First-principles data

K<sub>3</sub>NaOs<sub>2</sub>O<sub>8</sub> (P-3m1, No. 164) by r2SCAN => mean K Bader volume 19.4 Å3, mean Na Bader volume 8.0 Å3, mean Os Bader volume 14.0 Å3, mean O Bader volume 17.5 Å3
La<sub>2</sub>Rh<sub>4</sub>Ga<sub>3</sub>Sn (P-4m2, No. 115) by r2SCAN => mean La Bader volume 21.4 Å3, mean Rh Bader volume 21.7 Å3, mean Ga Bader volume 15.3 Å3, mean Sn Bader volume 20.1 Å3
Zr<sub>3</sub>Mn<sub>6</sub>P<sub>5</sub> (Pmmn, No. 59) by r2SCAN => mean Zr Bader volume 13.6 Å3, mean Mn Bader volume 11.4 Å3, mean P Bader volume 17.6 Å3
KMnP (P4/nmm) by r2SCAN => mean K Bader volume 22.2 Å3, mean Mn Bader volume 13.6 Å3, mean P Bader volume 32.5 Å3
Sr<sub>6</sub>BiSb<sub>2</sub>I<sub>3</sub> (C2/m, No. 12) by r2SCAN+rVV10 => mean Sr Bader volume 22.0 Å3, mean Bi Bader volume 59.6 Å3, mean Sb Bader volume 57.7 Å3, mean I Bader volume 56.1 Å3
BiHfGe<sub>2</sub>O<sub>8</sub> (I-4m2, No. 119) by r2SCAN => mean Bi Bader volume 13.7 Å3, mean Hf Bader volume 9.7 Å3, mean Ge Bader volume 8.1 Å3, mean O Bader volume 13.6 Å3
RbLuTe<sub>4</sub> (P4/nbm, No. 125) by r2SCAN+rVV10 => mean Rb Bader volume 29.8 Å3, mean Lu Bader volume 15.8 Å3, mean Te Bader volume 39.9 Å3
LiSr<sub>3</sub>SbO<sub>6</sub> (R-3c, No. 167) by r2SCAN => mean Li Bader volume 3.5 Å3, mean Sr Bader volume 16.6 Å3, mean Sb Bader volume 8.7 Å3, mean O Bader volume 15.5 Å3
ScAg3Zn8 (P3m1) by r2SCAN => mean Sc Bader volume 11.6 Å3, mean Ag Bader volume 19.1 Å3, mean Zn Bader volume 14.5 Å3
Sr<sub>2</sub>AgGa<sub>3</sub>Ge<sub>4</sub> (P-4m2, No. 115) by r2SCAN => mean Sr Bader volume 19.6 Å3, mean Ag Bader volume 22.1 Å3, mean Ga Bader volume 19.3 Å3, mean Ge Bader volume 24.4 Å3
Y<sub>3</sub>Bi<sub>2</sub>As (I4/mmm, No. 139) by r2SCAN+rVV10 => mean Y Bader volume 16.9 Å3, mean Bi Bader volume 42.7 Å3, mean As Bader volume 37.6 Å3
CsAs<sub>2</sub>Te<sub>4</sub> (P1, No. 1) by r2SCAN+rVV10 => mean Cs Bader volume 38.9 Å3, mean As Bader volume 27.1 Å3, mean Te Bader volume 41.7 Å3
LiPaVO<sub>5</sub> (C2/c, No. 15) by r2SCAN => mean Li Bader volume 3.6 Å3, mean Pa Bader volume 16.1 Å3, mean V Bader volume 8.6 Å3, mean O Bader volume 18.5 Å3
Sr3Pd7Si2 (R-3m) by r2SCAN => mean Sr Bader volume 18.5 Å3, mean Pd Bader volume 21.8 Å3, mean Si Bader volume 11.7 Å3
Ni3TiS4 (P-43m) by r2SCAN => mean Ni Bader volume 13.3 Å3, mean Ti Bader volume 8.9 Å3, mean S Bader volume 25.1 Å3
C<sub>10</sub>H<sub>9</sub>N<sub>3</sub>O<sub>4</sub> (P-1, No. 2) by r2SCAN+rVV10 => mean C Bader volume 9.9 Å3, mean H Bader volume 4.7 Å3, mean O Bader volume 15.6 Å3, mean N Bader volume 10.9 Å3